{"compound": "tetragonal Cs2CuBrCl6(100) slab", "space_group": "No. 139", "system": "slab thickness = 15.0 Å", "method": "r2SCAN meta-GGA", "computed smallest direct gap [eV]": 0.834}
{"compound": "monoclinic SrYAuSe3(010) slab", "space_group": "No. 11", "system": "slab thickness = 8.2 Å", "method": "r2SCAN+D3(BJ)", "electron affinity [eV]": 3.60}
{"compound": "triclinic Si3GeS8", "space_group": "No. 1", "method": "PET-MAD-S 1.6+D3(BJ) (machine-learned potential)", "volume [Å³ per atom]": 23.3}
{"compound": "Cu2HgSnS2Te2", "space_group": "C2", "system": "Zn substituting for Cu, 1 in 8", "method": "DFT-LDA", "remark": "doubtful: it includes the strain energy of another functional's geometry", "substitution energy [eV]": -0.22}